DFT results

Ti2SnO6 in C222 was studied in HSE06 (remark: doubtful: it includes the strain energy of another functional's geometry), where its enthalpy of mixing ΔH_mix from the P6222 end members TiO2 and SnO2 equals -16.39 meV/atom.